Computed values

SevenNet-l3i5 (machine-learned potential) gives YTaO4 (P21) an energy relative to the P2/c structure of 88.98 meV/atom.